{"compound": "tetragonal Ti5Se4 (titanium selenide)", "space_group": "I4/m", "system": "zirconium at the titanium position (Zr_Ti) (7-fold site), substitution level 1/15", "method": "GGA-PBEsol", "average DOS within approximately ±0.4 eV of the Fermi level [states/eV per atom]": 0.740}
{"compound": "orthorhombic Pd2S3 (palladium sulfide)", "space_group": "Pmmn", "method": "r²SCAN+D3(BJ)", "ΔH_f [eV per atom]": -0.37}
{"compound": "La3GaO", "space_group": "P4/mmm", "method": "MACE-MPA-0 (machine-learned potential)", "remark": "doubtful: it relaxed to a cell whose proportions differ from the given one's by over 8%", "ΔH_f [eV per atom]": -1.39}
{"compound": "tetragonal BaCoGe (barium cobalt germanide)", "space_group": "P4/nmm", "method": "PBEsol+DMFT", "largest persistent d-electron local moment in the paramagnet [μ_B]": 0.149, "largest equal-time local magnetic moment of any d shell [μ_B]": 1.403, "quasiparticle mass renormalization": 1.159}
{"compound": "orthorhombic YZn3 intermetallic", "space_group": "Pnma", "system": "(001) slab, t_film = 9.9 Å", "method": "r²SCAN", "average nearest-neighbor distance ⟨d_NN⟩ [Å]": 2.615, "film thickness t from the outermost nuclear positions [Å]": 8.069, "minimum distance between any two atoms [Å]": 2.476}
{"compound": "monoclinic Mg3WO6 (magnesium tungsten oxide)", "space_group": "P2_1/c", "system": "molybdenum at the tungsten position (Mo_W), substitution level 1/4", "method": "r²SCAN", "unit-cell parameter a [Å]": 5.092, "unit-cell parameter b [Å]": 5.300, "lattice parameter c [Å]": 9.088, "average distance from the dopant site to its 6 nearest neighbors [Å]": 1.917, "relative change in mean atomic volume [%]": -0.162}
{"compound": "Ag2S2O7", "space_group": "P-1", "system": "Au substituting for Ag (5-fold site), 1 in 8", "method": "rev-vdW-DF2", "calculated widest gap in the density of states around E_F [eV]": 2.026, "calculated energy gap between occupied and unoccupied states [eV]": 2.026}
{"compound": "rhombohedral Cd2HgO3 (cadmium mercury oxide)", "space_group": "R-3m", "system": "(11-20) slab, t_film = 6.8 Å", "method": "r²SCAN", "EA [eV]": 4.41}
{"compound": "rhombohedral LaYSeS", "space_group": "R3m", "system": "neutral yttrium vacancy defect (Vac_Y), 28-site supercell", "method": "r²SCAN", "average DOS within approximately ±0.4 eV of the Fermi level [states/eV per atom]": 0.417}
{"compound": "monoclinic K6H4ClF", "space_group": "C2/m", "method": "SevenNet-0 (machine-learned potential)", "cell volume per atom [Å3/atom]": 24.4}
{"compound": "orthorhombic NiV2O6 (nickel vanadium oxide)", "space_group": "Amm2", "method": "SevenNet-0 (machine-learned potential)", "G_H [GPa]": 13.92, "Young's modulus (Voigt–Reuss–Hill average) [GPa]": 38.63, "ν (Hill average)": 0.388, "longitudinal wave velocity of the polycrystalline aggregate [km/s]": 4.980, "S-wave velocity of the polycrystalline material [km/s]": 2.132, "Debye temperature from elastic constants [K]": 287.9}
{"compound": "monoclinic Zr2Ta2WC5 (zirconium tantalum tungsten carbide)", "space_group": "C2/m", "method": "GGA-PBEsol", "average DOS within approximately ±0.2 eV of the Fermi level [states/eV per atom]": 0.336, "G_H [GPa]": 207.1, "Young's modulus (Voigt–Reuss–Hill average) [GPa]": 506.9, "ν (Hill average)": 0.224, "longitudinal wave velocity of the polycrystalline aggregate [km/s]": 7.117, "S-wave velocity of the polycrystalline material [km/s]": 4.245}